Simulation summary

Within PET-OMat-S (machine-learned potential), the Co-Cu-Al compound CoCu2Al (space group Immm) (ε_biax = +1.5% in the (001) plane, all other strains zero) is found to have an E_strain of 6.111 meV atom⁻¹ and a half-trace of the in-plane stress tensor (compression negative) of 5.215 GPa.
Within r2SCAN meta-GGA, the Hf-Zr-Au-In compound HfZr3Au6In6 (space group I-42m) (-2.4% (001) biaxial strain) (remark: doubtful) is found to have an E_strain of 12.35 meV atom⁻¹.
cubic LaAlO3 (space group Pm-3m) (+1% (001) biaxial strain) was studied in DFT (PBE), where its E_strain equals 2.291 meV atom⁻¹ and its half-trace of the in-plane stress tensor (compression negative) equals 3.458 GPa.
Within DFT-LDA, 4H-SiC (+0.75% (0001) biaxial strain) is found to have an E_strain of 1.753 meV atom⁻¹ and a half-trace of the in-plane stress tensor (compression negative) of 4.528 GPa.
Within PET-MAD-S 1.6 (machine-learned potential), InGaAl4N6 (indium gallium aluminum nitride) (space group Cm) (-2% (010) biaxial strain) is found to have an E_strain of 10.83 meV atom⁻¹ and a half-trace of the in-plane stress tensor (compression negative) of -7.649 GPa.
A sheet of BN (+0.75% biaxial strain in its plane) was studied in DFT-LDA, where its E_strain equals 3.478 meV atom⁻¹ and its mean normal membrane stress (tension positive) equals 2.685 N/m.
HfTiO4 (space group P21/c) (-2% uniaxial strain along [100]) was studied in DFT (PBEsol), where its E_strain equals 2.538 meV atom⁻¹ and its axial stress under uniaxial loading (tensile positive) equals -3.530 GPa.
HfSnCl8 (hafnium tin chloride) (space group P2) (-1.5% [100] uniaxial strain) was studied in PBE+D3(BJ), where its E_strain equals 0.823 meV atom⁻¹ and its axial stress under uniaxial loading (tensile positive) equals -0.489 GPa.
In2Ga3As5 (indium gallium arsenide) (space group C2) (-1.2% [100] uniaxial strain) was studied in DFT (PBEsol), where its E_strain equals 0.923 meV atom⁻¹ and its axial stress under uniaxial loading (tensile positive) equals -0.942 GPa.
Within MACE-MPA-0 (machine-learned potential), BaSrRu2O6 (barium strontium ruthenium oxide) (space group Imm2) (+1.6% (001) biaxial strain) is found to have an E_strain of 4.743 meV atom⁻¹ and a half-trace of the in-plane stress tensor (compression negative) of 3.587 GPa.
Ti3Mo3Co7 (space group R3m) (-0.75% biaxial strain in the (11-20) plane) was studied in MACE-MPA-0 (machine-learned potential), where its E_strain equals 1.261 meV atom⁻¹ and its half-trace of the in-plane stress tensor (compression negative) equals -2.126 GPa.
Ge5SiP6 (space group Cm) (-1.2% [100] uniaxial strain) was studied in PET-OMAD-S+D3(BJ) (machine-learned potential), where its E_strain equals 0.420 meV atom⁻¹ and its axial stress under uniaxial loading (tensile positive) equals -0.613 GPa.
HfZr4N5 (hafnium zirconium nitride) (space group R-3m) (+1% (0001) biaxial strain) was studied in PET-OMat-S (machine-learned potential), where its E_strain equals 2.868 meV atom⁻¹ and its half-trace of the in-plane stress tensor (compression negative) equals 3.796 GPa.
Within MACE-MPA-0+D3(BJ) (machine-learned potential), Hg4SeTe3 (space group R3m) (+1% uniaxial deformation along [0001], cell otherwise fixed) is found to have an E_strain of 0.667 meV atom⁻¹ and an axial stress under uniaxial loading (tensile positive) of 0.629 GPa.
Within DFT (PBE), GaVC2 (gallium vanadium carbide) (space group P3m1) (-1% (0001) biaxial strain) is found to have an E_strain of 2.522 meV atom⁻¹ and a half-trace of the in-plane stress tensor (compression negative) of -2.763 GPa.
Within DFT-LDA, MgHgS2 (space group R3m) (-0.8% uniaxial strain along [11-20]) is found to have an E_strain of 0.252 meV atom⁻¹ and an axial stress under uniaxial loading (tensile positive) of -0.393 GPa.